W(110), with half a layer of O in threefold hollows (2×1), full inhibitor layer of butanethiol (bound by BuSH → C4H9S* + ½ H2), 1.70 nm² cell, 5.3 molecules per nm² / optB88-vdW//r2SCAN+rVV10 (remark: r2SCAN+rVV10 missed its lab check on layers' densities and losses) / mean ΔE_rxn per molecule: -1.78 eV